Simulation summary

an isolated pair of neutral O and Ti atoms, lowest electronic state found, positive if the Ti end is positive | scalar-relativistic r2SCAN | dipole moment (0.9 Å apart) -3.21 D | dipole moment (1 Å apart) -2.45 D | dipole moment (1.1 Å apart) -1.39 D | dipole moment (1.2 Å apart) -0.26 D | dipole moment (1.3 Å apart) 0.81 D | dipole moment (1.4 Å apart) 1.78 D
gaseous Ge2H4, name: digermene | ωB97M-V without VV10//ωB97X-D3(BJ) | dipole moment 0.01 D
isolated neutral C–Pb atom pair, lowest state identified, negative values mean the lead end is negative | scalar-relativistic r2SCAN | dipole moment (1.8 Å apart) 2.28 D | dipole moment (2 Å apart) 2.68 D
gaseous Pb(NH2)2 | PBE0-D3(BJ) | dipole moment 0.78 D | HOMO energy -6.38 eV | theoretical HOMO-LUMO gap 5.00 eV | zero-point energy 126.6 kJ/mol | standard entropy at 298 K 323 J/(mol K) | harmonic wavenumber of the strongest infrared band 216 cm-1
gaseous PCl2(OEt) | PBE0-D3(BJ) | dipole moment 2.35 D | HOMO energy -7.92 eV | theoretical HOMO-LUMO gap 7.04 eV | zero-point energy 196.5 kJ/mol | standard entropy at 298 K 376 J/(mol K) | harmonic wavenumber of the strongest infrared band 1084 cm-1
gaseous HfF4(NHMe2) | PBE0-D3(BJ) | dipole moment 5.67 D | HOMO energy -8.99 eV | theoretical HOMO-LUMO gap 8.39 eV | zero-point energy 272.8 kJ/mol | standard entropy at 298 K 445 J/(mol K) | harmonic wavenumber of the strongest infrared band 618 cm-1
an isolated pair of neutral N and Ca atoms, lowest electronic state found, positive if the Ca end is positive | scalar-relativistic r2SCAN | dipole moment (0.35 Å apart) 2.00 D | dipole moment (0.4 Å apart) 0.75 D | dipole moment (0.45 Å apart) -0.53 D | dipole moment (0.6 Å apart) -1.41 D | dipole moment (0.7 Å apart) -1.86 D | dipole moment (0.8 Å apart) -0.44 D
gaseous AlH2(SH) | PBE0-D3(BJ) | dipole moment 0.95 D | HOMO energy -7.87 eV | theoretical HOMO-LUMO gap 6.41 eV | zero-point energy 59.3 kJ/mol | standard entropy at 298 K 268 J/(mol K) | harmonic wavenumber of the strongest infrared band 763 cm-1
gaseous Hmmp, name: 1-methoxy-2-methyl-2-propanol | ωB97M-V without VV10//ωB97X-D3(BJ) | dipole moment 2.30 D | mean static electronic polarizability 11.2 Å³
gaseous SiBr, name: bromosilylidyne radical | ωB97M-V without VV10//ωB97X-D3(BJ) | dipole moment 0.91 D
gaseous BCl3(OH2), name: aquatrichloroboron | ωB97M-V without VV10//ωB97X-D3(BJ) | dipole moment 4.74 D
gaseous HfHCl3 | PBE0-D3(BJ) | dipole moment 0.23 D | HOMO energy -9.23 eV | theoretical HOMO-LUMO gap 7.09 eV | zero-point energy 25.6 kJ/mol | standard entropy at 298 K 350 J/(mol K) | harmonic wavenumber of the strongest infrared band 1800 cm-1